Simulation summary

zinc-blende AlAs (F-43m), vacancy of As next to interstitial H, charge -1, Cs symmetry, local vibrational mode: the highest of 5, mainly a stretch of Al-H by r2SCAN => mode kinetic energy fraction on the defect H 0.98, angle of the mode eigenvector to a ⟨111⟩ axis at the defect's hydrogen atom 14 °
the gas-phase dissociation V(NCO)4 → V(NCO)3 + NCO by B2GP-PLYP-D3(BJ)//ωB97X-D3(BJ) (remark: not checked against measurements; a structure keeps a stray imaginary mode) => bond dissociation energy (BDE) at 0 K 3.58 eV
amorphous ternary oxide containing indium and gallium in a mole ratio of 1 to 5, O atom (bonded to 1 In and 2 Ga; 2.38 Å from the defect) at an O vacancy holding one H (charge -1; as H on metal; the missing O was bonded to 3 Ga; nearest metals Ga at 1.6 Å, Ga at 1.8 Å, Ga at 2.5 Å, Ga at 3.4 Å and Ga at 3.6 Å) by HSE06 on r2SCAN geometries (remark: such values missed their lab check; a learned potential made the glass; metals trap two of the electrons, and in HSE06 such forms are almost never as stable as charge +1; the sign means little, as η is near 1) => electric quadrupole coupling constant C_Q of the O-17 nucleus 4.78 MHz
single interstitial Ni atom in a-GeS2, charge state q = +2, electron chemical potential at midgap, average over the cells' most stable sites by HSE06 on r2SCAN geometries (remark: not checked against measurements; a learned potential made the glass; the guest binds to a flaw of the glass in some cells) => solution energy relative to an isolated Ni atom -2.32 eV
GaInZnO4 (R3m, No. 160), vacancy on the O sublattice, ordered cell, site: O, coordination: 1 Ga + 3 Zn, charge: 0, defect conc.: 1E+20 cm-3, temp.: 300 K, relaxation-time approx. by r2SCAN + T-matrix and Boltzmann transport (remark: this method missed its lab check; the real, disordered material conducts heat much less well; a lower structure may have been missed; this charge state may not be the stable one) => phonon MFP Λ at κ_cum/κ_L = 50% 200 nm
(101)-oriented α-cristobalite SiO2 with a single-silanol surface concentration of 4.9 × 10¹⁴ cm⁻², C atom (in C5H12CuNO; bonded to 3 H and N; 1.3 Å above the adsorbate-free surface's top heavy atom) of the adsorbed product of the step O-H* + Cu(dmap)2 → O-Cu(dmap)* + Hdmap (dmap = 1-dimethylamino-2-propoxo), 0.61 nm⁻² coverage by r2SCAN+rVV10 (remark: the product may have lower forms) => shortest C–H bond 1.09 angstrom, d_max(C–H) 1.10 angstrom, bond length d(C-N) 1.47 angstrom
Si(OH)3-F + H3O⁺(aq) (acid hydrolysis, Si–F cleavage), plus 6 explicit H2O, etchant conc. 1 M, proceeding associatively by ωB97M-V/C-PCM//B3LYP-D4 (remark: this method missed its lab check; probably too high, as the hydronium must stay beside the bond) => largest free energy barrier at 25 °C measured from the reactants or any preceding minimum 88.4 kJ/mol, base-10 logarithm of the per-bond Eyring rate in s⁻¹ at 25 °C and an etchant concentration of 1 mol L⁻¹ -2.7
reaction AlH2(iPr-amd)* → AlH(iPr-amd)* + H* on Co(0001), iPr-amd: N,N'-diisopropylacetamidinate by harmonic transition-state theory on r2SCAN+rVV10//rev-vdW-DF2 (remark: the same calculation in rev-vdW-DF2 missed its lab check on barriers; its magnetic state may differ from rev-vdW-DF2's) => log10 of the forward rate coefficient in s⁻¹ at 200 °C 13.0, log10 of the forward rate coefficient in s⁻¹ at 300 °C 13.1, log10 of the forward rate coefficient in s⁻¹ at 400 °C 13.0, 300 °C reverse rate constant per site at unit coverages, log10(k/s⁻¹) 13.1
amorphous 1:3:2 indium-gallium-zinc oxide, Ga atom (bonded to 5 O; 2.02 Å from the defect) at an O vacancy (charge +2; the missing O was bonded to 2 Ga and 1 Zn; nearest metals Ga at 2.0 Å, Zn at 2.2 Å, Ga at 2.2 Å, Ga at 2.9 Å and Ga at 2.9 Å) by LAK on r2SCAN geometries (remark: such values missed their lab check; a learned potential made the glass) => gallium-71 quadrupolar coupling C_Q -15.9 MHz
hexagonal La2O3 (P-3m1), Ge on La's site, charge -3, atom: O with 1 Ge at 2.09 Å and 5 La at 2.60 to 2.90 Å, 2.1 Å from the defect by PBEsol ΔSCF on r2SCAN geometries (remark: such values missed their lab check) => O 1s binding energy shift with respect to the corresponding site in the pristine bulk 0.31 eV, O 1s XPS chemical shift vs. the mean of all oxygen sites in the defect-free crystal 0.05 eV
the aqueous cleavage of the Ge-O bond of Ge(OH)F2-OSiH3 (a cluster model of SiGe's oxide) by H3PO4, 3 further explicit waters, etchant at 1 mol/L, associative path by ωB97M-V/C-PCM//B3LYP-D4 (remark: this method missed its lab check) => G_rel of the 4th intermediate (adduct, 25 °C, separated reactants as reference) -7.2 kJ/mol, G_rel of the 5th TS (Ge-O bond scission, T = 25 °C, referenced to separated reactants) 4.4 kJ/mol, ΔG(separated reactants → product complex) at 25 °C 5.4 kJ/mol
gaseous Zn(CF3)2, name: bis(trifluoromethyl)zinc by binary-encounter-Bethe (BEB) theory on Hartree-Fock orbitals with an ωB97M-V threshold (remark: not checked against measurements; its ionization threshold is unsure) => electron ionization (EI) cross-section peak energy 126 eV